DFT results

| Crystal | Symmetry | Case | Functional | Remark | Result |
|---|---|---|---|---|---|
| β-Si3N4 | - | defect pair of silicon on the nitrogen site and oxygen in an interstitial position (Si_N–O_i), charge -3, on the N site with 3 Si at 1.73 to 1.74 Å, atom: N with 3 Si at 1.67 to 1.88 Å, 2.8 Å from the defect | DFT (r2SCAN) | - | Bader charge of N (ground state) -2.29 e; change in the Bader charge of N (from the perfect crystal) 0.02 e |
| AlN(10-10) with one NH2 on each surface Al atom and one H on each surface N atom | - | surface N atom (bonded to 2 H and Al, and to Si of the adsorbate; 0.1 Å above the adsorbate-free surface's top heavy atom) beside the adsorbed product of the step N-H* + SiH2Cl2 → N-SiH2Cl* + HCl, coverage 1.08 per nm² | r²SCAN on r²SCAN+rVV10 geometries | the product may have lower forms | Bader charge of N (ground state) -1.65 e; Bader charge of N (with the core hole, counting its charge) -1.43 e |
| silanol-terminated SiO2 (α-cristobalite, (101) face) with 4.9 single ≡Si–OH sites per nm² | - | N atom (in C6H19AlN3; bonded to H, 2 C and Al; donating an H bond to O) of reacted Al(NMe2)3 (turned into C6H19AlN3 (with H from the slab, on O)), coverage 0.61 per nm² | r²SCAN on r²SCAN+rVV10 geometries | other products may be lower | Bader charge of N (ground state) -1.32 e; Bader charge of N (with the core hole, counting its charge) -1.25 e; adsorbate's gain of Bader electrons with the core hole (which overstates the charge transfer) 0.08 |
| Ru(0001)-(2×2) with 0.25 ML of O in hcp sites | - | N atom (in C6H18HfN3; bonded to 2 C and Hf; one of 2 alike) of the adsorbed product of the step Hf(NMe2)4 → Hf(NMe2)3* + NMe2*, coverage 0.99 per nm² | r²SCAN on r²SCAN+rVV10 geometries | the product may have lower forms; the hole is probably overscreened in this small cell | Bader charge of N (with the core hole, counting its charge) -1.18 e; adsorbate's gain of Bader electrons with the core hole (which overstates the charge transfer) 0.62 |
| wurtzite GaN | P63mc | Ti on Ga's site, charge +1, atom: N with 1 Ti at 1.93 Å and 3 Ga at 1.99 Å, 1.9 Å from the defect | DFT (r2SCAN) | - | Bader charge of N (ground state) -1.60 e; change in the Bader charge of N (from the perfect crystal) 0.01 e |